At the MACE-MPA-0 (machine-learned potential) level, HfZrIr₂W₂ [Imm2] (remark: doubtful: the cell and its end members may not have kept one structure) shows an excess enthalpy over a mechanical mixture of F4̄3m HfZrW₄ and F4̄3m HfZrIr₄ of -99.12 meV atom⁻¹.